Calculated properties

Crystal	Space group	System	Functional	Result	experiment
Mg2NiGa	P63/mmc	-	DFT-r2SCAN	G-modulus 48 GPa; Young's modulus E 119 GPa	-
tetragonal intermetallic CaPt2Be2 (105) surface	I4/mmm	-	DFT (LDA)	surface energy γ 1.63 J/m2	-
tetragonal Hg2GeSiP4	I-4	-	DFT-HSE06	lattice thermal conductivity along the most conductive direction at 300 K from the Boltzmann transport equation with HSE06 3.89 W/(m·K)	-
orthorhombic intermetallic TaW	Cmmm	-	DFT-r2SCAN	ΔEf -0.11 eV per atom	-
Cd2ZnI6	Ccce	-	DFT-r2SCAN	net spin moment 0.00 μB/atom	-
rhombohedral rhodium zinc silicide (Rh8Zn3Si5)	R3	-	DFT-r2SCAN	D_calc 9.10 g/cm3; E_hull (compound itself excluded from the hull) 83 meV per atom; E_coh 5.13 eV per atom; DOS at EF 0.51 per eV per atom	-
HoTaB4	P6/mmm	-	DFT-r2SCAN	ΔEf -0.83 eV per atom	-
monoclinic Y3CS	C2/m	spin-orbit: if heavy	r²SCAN with the coupling to phonons	Sommerfeld coefficient γ (r2SCAN, SOC-corrected where applicable) 5.34 mJ/(mol K²)	-
tetragonal intermetallic Au4Cd3Zn	P4/mmm	-	DFT-r2SCAN	bulk elastic modulus 109 GPa	-
orthorhombic rubidium tin fluoride (RbSnF3)	Pnma	-	a symmetry test for polarity (on r²SCAN's structure)	ideal polarisation reversal field 0 MV/cm	-
monoclinic gallium aluminum nitride (Ga3AlN4)	Cm	-	DFT-r2SCAN	volume per atom 11.1 Å³ per atom	-
hexagonal scandium tantalum boride (Sc2TaB6)	P6/mmm	(30-32) slab	DFT-r2SCAN	surface energy γ 3.14 J/m2	-
hexagonal cesium telluride (Cs2Te)	P6_3/mmc	-	a learned potential, on a structure that the potential relaxed and DFT didn't	volume of the MLFF-optimized structure without DFT optimization 55.49 Å³ per atom; E_f (MLIP energy and geometry, not DFT-relaxed) -1.053 eV per atom; machine-learned force field energy above the hull of competing phases (MLFF-optimised geometry, not optimised by DFT) 150 meV per atom	Cs2Te (Pnma): formation enthalpy = -361.42 kJ/mol, or -1.2486 eV/atom (solution calorimetry)
orthorhombic cesium indium oxide (Cs2In2O3)	Pnc2	-	r²SCAN+rVV10	net spin moment 0.00 μB/atom	-
trigonal intermetallic Ag3Au2In	P-3m1	-	DFT-r2SCAN	volume per atom 18.1 Å³ per atom	-
orthorhombic MgZnSiO4	Imma	-	DFT-r2SCAN	r2SCAN electronic dielectric constant 3.28	-